Calculations on the reaction HCOO* → CO2* + H* on Mo(110) with harmonic transition-state theory on rev-vdW-DF2 (remark: this method missed its lab check on barriers) yield a log10 of the forward rate constant in s⁻¹ (200 °C) of 7.9, a log10 of the forward rate constant in s⁻¹ (300 °C) of 8.9, a log10 of the forward rate constant in s⁻¹ (400 °C) of 9.6 and a log10 of the backward rate constant in s⁻¹ (300 °C, per site at unit coverages) of 6.6.